We ran rev-vdW-DF2 on the band of the O-H stretch of hydrogen-bonded OH bonded to Si (one mode per cell) at the reacting site after the step O-H* + Ru(EtCp)(dmpd) → O-Ru(EtCp)* + Hdmpd (dmpd = 2,4-dimethylpentadienyl) on (101) surface of α-cristobalite SiO2 with 4.9 Q³ silanols/nm² (1.6 nm² supercell) (remark: not checked against measurements; the product may have lower forms) and found that its infrared intensity (per cell, field normal to the surface) is 24 km/mol.

When the band of the antisymmetric deformation of GeH3 bonded to Si (2 modes per cell) at the reacting site after the step GeH4(g) → GeH3* + H* (at two bonded surface atoms (bare Si and bare Si)) on H-terminated Si(110) (apart from the reaction site) (1.3 nm² supercell) is calculated with DFT (PBEsol) (remark: not checked against measurements; the product may have lower forms), the infrared intensity (per cell, field normal to the surface) is 1.8 km/mol.

We ran rev-vdW-DF2 on the band of the Al-F stretch of F bonded to Al (mixed with the motion of the slab's own bonds; 7 modes per cell) on fluorinated α-Al2O3(0001), with 5.1 terminal F and 5.1 bridging F per nm² (1.4 nm² cell) (remark: not checked against measurements) and found that its infrared intensity (per cell, field normal to the surface) is 490 km/mol.

We ran DFT (PBEsol) on the band of the symmetric C-H stretch of CH2 bonded to C and N (one mode per cell) at the reacting site after the step Hf(NEtMe)4 → Hf(NEtMe)3* + NEtMe* on Si3N4(0001) (β phase, clean surface) (1.5 nm² supercell) (remark: not checked against measurements; the product may have lower forms) and found that its infrared intensity (per cell, field normal to the surface) is 2.8 km/mol.